DFT results

Measurements on NaF (cubic, Fm-3m) at ambient pressure find a = 4.62 Å. Measurements on NaF (villiaumite, Fm-3m) at ambient pressure find a density of 2.78 g/cm³. Calculations on rock-salt NaF in Fm-3m (pressure: 4.5 GPa) with DFT-PBEsol yield a lattice parameter a of 4.519 angstrom, a calculated density of 3.022 g/cm3, a ⟨dNN⟩ of 2.260 angstrom, a min. Na–1NN distance of 2.260 angstrom, a largest Na–ligand distance in the first coordination shell of 2.260 angstrom and a relative volume change of -7.166 %.
Calculations on Al1 N3 Sc2 in Immm with DFT-PBEsol yield a cell volume per atom of 10.3 Å^3/atom.